Calculated properties

| formula | symmetry | system | functional | remark | result | expt. |
|---|---|---|---|---|---|---|
| ordered ZnSnSb$_{0.5}$P$_{1.5}$ | C2, no. 5 | T/K = 300 | r²SCAN+rVV10 | - | κ$_{L}$ along a in a single 100 nm grain 6.1 W/(m·K); lattice contribution to the thermal conductivity along b within one grain of size 100 nm 6.5 W/(m·K); c-axis κ$_{ph}$ within one 100 nm crystallite 7.0 W/(m·K) | - |
| ordered In$_{0.75}$Al$_{0.25}$Sb | P$\bar{4}$3m, no. 215 | - | r²SCAN+rVV10 | - | averaged In self-IFC 115 N/m; averaged Al self-IFC 119 N/m; averaged Sb self-IFC 135 N/m | - |
| chalcopyrite beryllium silicon nitride | - | - | r2SCAN | - | maximum longitudinal piezoelectric stress coefficient 0.11 C/m2; largest longitudinal piezoelectric charge coefficient 0.2 pC/N; max. shear d coefficient 0.4 pC/N; unsigned hydrostatic piezo coefficient d$_{h}$ 0.0 pC/N; maximum longitudinal piezoelectric voltage coefficient g$_{33}$* 3.0 mV m/N; highest thickness coupling coefficient k_t² 0.0 % | - |
| RbTbCdTe$_{3}$ | Cmcm, no. 63 | - | r²SCAN+rVV10 | - | constant-volume specific heat (Cv, 298 K) 0.199 J/g·K | - |
| beta-silicon nitride | P6$_{3}$/m, no. 176 | - | r2SCAN | - | orientationally averaged static dielectric constant ε(0) 7.7; mean polar phonon frequency 122 meV; average phonon energy 78 meV | static permittivity = 7.9 (β, ceramic, 298 K) |
| Na4IrO4 | I4/m | - | r2SCAN | - | √⟨u_c²⟩ of Na at 298 K 0.110 Å; square root of the mean-square displacement (MSD) of Na along an axis normal to c at 298 K 0.110 Å; √⟨u_c²⟩ of Ir at 298 K 0.079 Å; square root of the mean-square displacement (MSD) of Ir along an axis normal to c at 298 K 0.080 Å; √⟨u_c²⟩ of O at 298 K 0.112 Å; square root of the mean-square displacement (MSD) of O along an axis normal to c at 298 K 0.091 Å | - |
| Sc$_{3}$C$_{4}$ | P4/mnc, no. 128 | T/K = 300 | r2SCAN | metallic, and in good metals electrons carry most of the heat; the lattice part leaves out scattering by electrons, so may be too high | κ$_{lat}$ 7.7 W/(m·K); lattice thermal conductivity κ$_{l}$ in the absence of isotopic disorder 7.7 W/(m·K); lattice contribution to the thermal conductivity with 100 nm grains 5.0 W/(m·K); lattice thermal diffusivity α$_{L}$ 3.1 mm²/s; C$_{V}$/V 2.47 MJ/(m³ K); specific-heat-weighted anharmonic phonon linewidth in percent of frequency 1.1 | - |
| Y$_{4}$O$_{4}$S$_{3}$ | Amm2, no. 38 | mobile holes (h⁺) | HSE06 + SOC | - | S at carrier concentration 1e+18 cm⁻³ and T = 600 K 611 μV/K; S at carrier concentration 1e+19 cm⁻³ and T = 600 K 414 μV/K; S at carrier concentration 1e+20 cm⁻³ and T = 600 K 224 μV/K; S at carrier concentration 1e+21 cm⁻³ and T = 600 K 74 μV/K | - |